Cu8Al3 [C2/m], (100) surface, 8.0 Å film / r2SCAN meta-GGA (remark: doubtful) / density of states within about 0.2 eV of the Fermi energy: 0.337 states/eV per atom
Sn2InMg9 [#123], neutral interstitial hydrogen, supercell of 24 atoms / r2SCAN meta-GGA (remark: doubtful) / density of states within about 0.4 eV of the Fermi energy: 0.317 states/eV per atom
ZnMg2BN3 [#194], arsenic incorporated on the nitrogen sublattice (5-fold site), 16.7% As substitution / RS-DDH / computed energy gap between occupied and unoccupied states: 0.000 eV
V3C [#59] / PET-OMat-S (machine-learned potential) / formation energy per atom: -0.33 eV/atom
Ca3Sn [P63/mmc], neutral Ca-on-Sn antisite, 24-atom cell / r2SCAN meta-GGA / density of states within about 0.4 eV of the Fermi energy: 0.643 states/eV per atom
SnZnKCs [#38], neutral vacant cesium site, supercell of 32 atoms / DD-PBE0 / computed largest E_g near the Fermi energy: 0.394 eV / total magnetic moment per cell: 1 Bohr magnetons / largest local magnetic moment (spin contribution): 0.074 Bohr magnetons
Sn3TaS8 [#164], neutral vacant sulfur site (site 1 of 4), pure-element reservoirs, 36-atom supercell / r2SCAN+D3(BJ) / formation enthalpy: 2.89 eV
CsCrVCl6 [P312] / PBEsol+DMFT / largest persistent d-electron local moment in the paramagnet: 3.006 Bohr magnetons / largest instantaneous d-shell magnetic moment: 3.125 Bohr magnetons
double perovskite La2MgGeO6, europium incorporated on the lanthanum sublattice, substituted fraction x = 1/6 / SevenNet-l3i5 (machine-learned potential) / substitutional energy: 1.98 eV
(100)-oriented Rh3W surface [#59], slab thickness = 6.5 Å / r2SCAN+SOC (remark: doubtful: it includes the strain energy of another functional's geometry) / γ_surf: 2.67 J/m²
(100)-oriented InAg2Au surface [#119], slab thickness = 8.3 Å / HSE06 hybrid DFT / computed band gap: 0.00 eV
Sc2Fe2CSn2 [#12] / HSE06 hybrid DFT / net magnetic moment μ: 0.84 μB per atom
SnPt2O6, neutral Pt vacancy in a sheet, 27-atom cell / DFT-LDA / computed largest E_g near the Fermi energy: 1.218 eV / computed energy gap between occupied and unoccupied states: 0.025 eV
KAs2 [C2/m], (010) surface, 10.9 Å film / TM / valence band maximum below the vacuum level: 3.33 eV
Ce2Br5 [#11] / HSE06 hybrid DFT (remark: doubtful) / computed band gap: 0.78 eV
GaNi2La2 [#15] / PET-OMat-S (machine-learned potential) / bulk modulus B: 69 GPa